Calculations on SrCa2Sb2 [P-3m1] with HSE yield a calculated minimum direct band gap of 2.42 eV.